First-principles data

## bare Ru(0001) slab, bis(ethylcyclopentadienyl)ruthenium adsorbed on a full inhibitor layer of 1-hexene (bound by BuCHCH2 → C6H11* + ½ H2; 4.4 per nm²), 1.57 nm² of surface per supercell
transition-state theory on optB88-vdW//r2SCAN+rVV10 results
remark: not checked against measurements; with estimated vibrations
molecular desorption activation energy from the local Arrhenius slope at 250 °C: 0.83 eV
log10 k_des (k_des in s⁻¹) for desorption of the intact molecule at 150 °C: 8.4
log10 k_des (k_des in s⁻¹) for desorption of the intact molecule at 250 °C: 10.3
log10 k_des (k_des in s⁻¹) for desorption of the intact molecule at 350 °C: 11.5